Compound, Symmetry, Case, Theory, Remark, Result
hexagonal Cr5BSi3, "P63/mcm, no. 193", "Ti on the Cr site (Ti_Cr) (8-fold site), 1 of 20 replaced", PBEsol, -, N(E) within ~0.4 eV of EF 0.955 states/eV per atom; spin polarization near EF -1.72 %; largest on-site spin moment 0.458 μ_B
orthorhombic Ni6Cu5Al, "Immm, no. 71", -, PBEsol, -, N(E) within ~0.4 eV of EF 1.108 states/eV per atom
tetragonal Ni5AlSe2, "I4/mmm, no. 139", -, revTPSS, -, N(E) within ~0.4 eV of EF 0.536 states/eV per atom
trigonal TaSi2, "P3212, no. 153", "Pt on the Si site (Pt_Si), 1 of 18 replaced", WC, -, N(E) within ~0.4 eV of EF 0.314 states/eV per atom
trigonal Eu3Cu2Zn2P4, "P-3m1, no. 164", "neutral P-on-Zn antisite (P_Zn), 33 atoms/cell", PBEsol, -, N(E) within ~0.4 eV of EF 1.781 states/eV per atom; spin polarization near EF 92.41 %; total spin magnetic moment of the cell 62.04 μ_B; largest on-site spin moment 6.734 μ_B
L12 Ni3In, -, "Ru on the In site (Ru_In), 12.5% Ru doping", r2SCAN, -, N(E) within ~0.4 eV of EF 0.747 states/eV per atom; spin polarization near EF -39.26 %; total spin magnetic moment of the cell 10.56 μ_B; largest on-site spin moment 1.470 μ_B
tetragonal MnAlSi, "P4/nmm, no. 129", -, PBEsol, -, N(E) within ~0.4 eV of EF 0.542 states/eV per atom; spin polarization near EF -43.11 %; largest on-site spin moment 1.589 μ_B
Ca3PtGa3Sn2, P31m, "Zn substituting for Sn, 1 in 6", r2SCAN, -, N(E) within ~0.4 eV of EF 0.367 states/eV per atom
BaO2F, R3m, "S substituting for O (4-fold site), 1 in 16", AM05, -, N(E) within ~0.4 eV of EF 0.637 states/eV per atom
trigonal In5GaN5Sb, "P3m1, no. 156", -, r2SCAN, -, N(E) within ~0.4 eV of EF 0.096 states/eV per atom
ScHf2Zr4Ti, P4/mmm, "neutral Sc-on-Hf antisite (next to 4 Ti and 8 Zr), 32-atom cell", r2SCAN+SOC, -, N(E) within ~0.4 eV of EF 1.394 states/eV per atom
tetragonal Cs2TaClBr5, "I4mm, no. 107", "Bi on the Ta site (Bi_Ta), 1 of 4 replaced", optB86b-vdW, -, N(E) within ~0.4 eV of EF 0.623 states/eV per atom
tetragonal La3Zn2, "I4/mmm, no. 139", -, HSE06, -, N(E) within ~0.4 eV of EF 0.752 states/eV per atom
Mg3Cu2Zn2P4, P-3m1, "Au substituting for Zn, 1 in 8", r2SCAN+SOC, -, N(E) within ~0.4 eV of EF 0.081 states/eV per atom
trigonal Hf3Ti3GeSi2, "P31m, no. 157", -, MVS, -, N(E) within ~0.4 eV of EF 0.516 states/eV per atom
tetragonal Y2ScAu2, "P4/mbm, no. 127", "neutral O at an interstitial site (O_i), 30 atoms/cell", HSEsol, -, N(E) within ~0.4 eV of EF 0.844 states/eV per atom
rhombohedral Bi4As3, "R-3m, no. 166", "neutral native As interstitial (As_i), 28 atoms/cell", r2SCAN+D4+SOC, -, N(E) within ~0.4 eV of EF 0.451 states/eV per atom
orthorhombic IrCo4Al5, "Cmmm, no. 65", -, PBEsol, -, N(E) within ~0.4 eV of EF 0.454 states/eV per atom
tetragonal LiRaAgAs2, "I-4m2, no. 119", -, TPSS, "doubtful: the average over energy may be far from the value at the Fermi level itself, and can even change the other way", N(E) within ~0.4 eV of EF 0.238 states/eV per atom
Pd2B, Pnnm, "Mg substituting for Pd, 1 in 16", r2SCAN, -, N(E) within ~0.4 eV of EF 0.239 states/eV per atom
hexagonal Ag2V3S6Te, "P-62m, no. 189", "Cu on the Ag site (Cu_Ag), 1 of 6 replaced", r2SCAN, -, N(E) within ~0.4 eV of EF 0.441 states/eV per atom
tetragonal Ba2CaAu3Sn4, "P-4m2, no. 115", "neutral native Ba interstitial (Ba_i), 30 atoms/cell", HSE06, -, N(E) within ~0.4 eV of EF 0.337 states/eV per atom
tetragonal MnFeCo2, "I-4m2, no. 119", -, MS-B86bl, -, N(E) within ~0.4 eV of EF 0.870 states/eV per atom; spin polarization near EF -21.75 %; largest on-site spin moment 2.103 μ_B
tetragonal Y4Rh3Au, "P4/mmm, no. 123", "neutral Y-on-Rh antisite (Y_Rh) (site 2 of 2), 32 atoms/cell", PBEsol, -, N(E) within ~0.4 eV of EF 0.642 states/eV per atom